Computed values

When NbV4Mo3 (space group Pmmm) is calculated with r2SCAN, the avg. Bader vol. (Nb) is 16.8 Å³, the avg. Bader vol. (V) is 11.3 Å³ and the avg. Bader vol. (Mo) is 18.3 Å³.
We ran r2SCAN+U on Na4PuO4(OH)3·2H2O (space group P-1) and found that its magnitude of the Pu spin magnetic moment with spin-orbit coupling is 0.93 Bohr magnetons and its total spin magnetic moment with spin-orbit coupling is 0.94 μB per formula unit.
When Mn2Ga2Ge (space group C2/m) is calculated with r2SCAN, the formation energy per atom is -0.09 eV/atom.
When Sc8MnAl2 (space group Immm) is calculated with r2SCAN, the average net Bader charge per Sc atom is 1.05 e, the average net Bader charge per Mn atom is -3.20 e and the average net Bader charge per Al atom is -2.62 e.
We ran r2SCAN on Tm2Ru2O7 (space group Fd-3m) (remark: 4f levels left out) and found that its distance to the convex hull is 0.0 meV per atom, its theoretical density is 8.54 g/cm3 and its net moment of the non-4f electrons is 0.00 μB per formula unit.
When HfZrCoNi (space group F-43m) is calculated with r2SCAN, the formation energy per atom is -0.33 eV/atom.
When Rb2NaInSb2 (space group Ibam) is calculated with r2SCAN+rVV10, the effective mass of electrons is 1.10 m_e.
When LiMg4PdAu2 (space group R-3m) is calculated with r2SCAN, the Pd-4d N(EF) per eV per Pd atom is 0.17 and the Au-5d N(EF) per eV per Au atom is 0.045.